Computed values

AgSbBr₄ (space group C2/c) by r2SCAN+rVV10 shifted to the HSE06 gap => refractive index at 589 nm (along b) 2.38, refractive index at 589 nm (along a) 2.45, refractive index at 589 nm (perpendicular to the ab plane) 2.90
Li3NdSe3 (space group R-3) by r2SCAN shifted to the HSE06 gap => refractive index at 589 nm (across c) 2.37, refractive index at 589 nm (along c) 2.42
AgBi2InSe5 (space group Cmc21) by r2SCAN+rVV10 shifted to the HSE06 gap => refractive index at 589 nm (along a) 4.23, refractive index at 589 nm (along b) 4.44, refractive index at 589 nm (along c) 4.08
Ca7Ge2NbN9 (space group P21/m) by r2SCAN shifted to the HSE06 gap => refractive index at 589 nm (at 27° from c) 2.36, refractive index at 589 nm (at 24° from a) 2.43, refractive index at 589 nm (along b) 2.45
C6H4Cl2N2NiO (space group P2/c) by r2SCAN+rVV10 shifted to the HSE06 gap => refractive index at 589 nm (nearly perpendicular to the bc plane) 1.75, refractive index at 589 nm (at 8° from c) 2.10, refractive index at 589 nm (along b) 2.21
AlAm3O6 (space group Cmc21) by r2SCAN shifted to the HSE06 gap => refractive index at 589 nm (along a) 2.39, refractive index at 589 nm (along b) 2.33, refractive index at 589 nm (along c) 2.35
CsLaTe₂ (space group R-3m) by r2SCAN shifted to the HSE06 gap with spin–orbit coupling => refractive index at 589 nm (across c) 2.76, refractive index at 589 nm (along c) 2.54
KNaIn₂Br₈ (space group I-4m2) by r2SCAN+rVV10 shifted to the HSE06 gap => refractive index at 589 nm (across c) 1.75, refractive index at 589 nm (along c) 1.86
Pb₃PoO₄Br₂ (space group Amm2) by r2SCAN shifted to the HSE06 gap => refractive index at 589 nm (along a) 2.49, refractive index at 589 nm (along b) 2.49, refractive index at 589 nm (along c) 2.35
AgVF₆ (space group C2/m) by r2SCAN shifted to the HSE06 gap => refractive index at 589 nm (at 20° from c) 2.31, refractive index at 589 nm (along b) 2.63, refractive index at 589 nm (at 47° from a) 2.63
Fe₂PtCl₈ (space group C2/m) by r2SCAN+U+rVV10 shifted to the HSE06 gap => refractive index at 589 nm (along b) 1.90, refractive index at 589 nm (at 27° from a) 1.99, refractive index at 589 nm (at 29° from c) 2.22
CdV2O6 (space group C2/m) by r2SCAN shifted to the HSE06 gap => refractive index at 589 nm (along b) 2.13, refractive index at 589 nm (at 9° from c) 2.13, refractive index at 589 nm (nearly perpendicular to the bc plane) 2.26
Na2C3O2 (space group C2/c) by r2SCAN shifted to the HSE06 gap => refractive index at 589 nm (at 4° from c) 1.50, refractive index at 589 nm (nearly perpendicular to the bc plane) 1.66, refractive index at 589 nm (along b) 1.91
Ca₅As₄ (space group Cmce) by r2SCAN+rVV10 shifted to the HSE06 gap => refractive index at 589 nm (along a) 3.30, refractive index at 589 nm (along b) 3.22, refractive index at 589 nm (along c) 3.30
K₂BaO₂ (space group P-3m1) by r2SCAN+rVV10 shifted to the HSE06 gap => refractive index at 589 nm (across c) 1.86, refractive index at 589 nm (along c) 1.84
CsRbZn2Sb2 (space group P-3m1) by r2SCAN+rVV10 shifted to the HSE06 gap => refractive index at 589 nm (across c) 3.77, refractive index at 589 nm (along c) 2.50
Tl₂BeGeTe₄ (space group I-42m) by r2SCAN shifted to the HSE06 gap with spin–orbit coupling => refractive index at 589 nm (across c) 3.61, refractive index at 589 nm (along c) 4.44
C7H5MnNO5 (space group P21/c) by r2SCAN+rVV10 shifted to the HSE06 gap => refractive index at 589 nm (at 3° from a) 1.63, refractive index at 589 nm (nearly perpendicular to the ab plane) 1.87, refractive index at 589 nm (along b) 1.89
C₃H₇N₁₁O₂ (space group Cc) by r2SCAN+rVV10 shifted to the HSE06 gap => refractive index at 589 nm (along b) 1.75, refractive index at 589 nm (at 27° from c) 1.94, refractive index at 589 nm (at 46° from a) 2.62
LiGaP₂Se₆ (space group P-31c) by r2SCAN+rVV10 shifted to the HSE06 gap => refractive index at 589 nm (across c) 3.30, refractive index at 589 nm (along c) 2.65
CrPaTaO₆ (space group C2/c) by r2SCAN+U shifted to the HSE06 gap => refractive index at 589 nm (nearly perpendicular to the ab plane) 2.03, refractive index at 589 nm (at 4° from a) 2.20, refractive index at 589 nm (along b) 2.26
KCa2NpO6 (space group R3) by r2SCAN shifted to the HSE06 gap => refractive index at 589 nm (across c) 1.99, refractive index at 589 nm (along c) 1.96
KYSiS₄ (space group P2₁) by r2SCAN shifted to the HSE06 gap => refractive index at 589 nm (nearly perpendicular to the ab plane) 2.15, refractive index at 589 nm (along b) 2.19, refractive index at 589 nm (at 4° from a) 2.25
Y₂ScN₃ (space group P-3m1) by r2SCAN shifted to the HSE06 gap => refractive index at 589 nm (across c) 3.26, refractive index at 589 nm (along c) 3.23
In₂V₃Cl₈ (space group C2/m) by r2SCAN+U+rVV10 shifted to the HSE06 gap => refractive index at 589 nm (at 7° from c) 1.97, refractive index at 589 nm (along b) 1.97, refractive index at 589 nm (nearly perpendicular to the bc plane) 2.00
silicon(IV) oxide (SiO₂) (space group Pna2₁) by r2SCAN shifted to the HSE06 gap => refractive index at 589 nm (along a) 1.46, refractive index at 589 nm (along b) 1.47, refractive index at 589 nm (along c) 1.47 [lab value: SiO2 (cristobalite): refractive index 1.484 (at 589 nm, in the basal plane); SiO2 (quartz, P3121): refractive index 1.553 (at 589 nm, along c, rose quartz)]
Sr₂PO₃N (space group Pnma) by r2SCAN shifted to the HSE06 gap => refractive index at 589 nm (along a) 1.85, refractive index at 589 nm (along b) 1.82, refractive index at 589 nm (along c) 1.84
C₁₇H₁₃NOS₂ (space group P-1) by r2SCAN+rVV10 shifted to the HSE06 gap => refractive index at 589 nm (at 55° from c) 1.75, refractive index at 589 nm (at 33° from a) 2.12, refractive index at 589 nm (at 46° from c) 2.68
OsCl2F3 (space group P-1) by r2SCAN+rVV10 shifted to the HSE06 gap => refractive index at 589 nm (at 12° from c) 1.88, refractive index at 589 nm (at 42° from a) 2.18, refractive index at 589 nm (at 41° from b) 2.31
RbBeRhSe₃ (space group Cmcm) by r2SCAN shifted to the HSE06 gap => refractive index at 589 nm (along a) 3.53, refractive index at 589 nm (along b) 3.26, refractive index at 589 nm (along c) 3.47
barium hexafluorohafnate (BaHfF₆) (space group Cmme) by r2SCAN shifted to the HSE06 gap => refractive index at 589 nm (along a) 1.54, refractive index at 589 nm (along b) 1.56, refractive index at 589 nm (along c) 1.55
Li2ScPuS4 (space group P2/m) by r2SCAN shifted to the HSE06 gap => refractive index at 589 nm (nearly perpendicular to the bc plane) 2.48, refractive index at 589 nm (along b) 2.90, refractive index at 589 nm (at 8° from c) 3.11